{"formula": "La3YBi4", "sg": "Cmmm, No. 65", "xc": "r2SCAN+rVV10", "reflectance at 450 nm [%]": 40, "reflectance at 550 nm [%]": 39, "reflectance at 633 nm [%]": 38, "reflectance at 650 nm [%]": 38}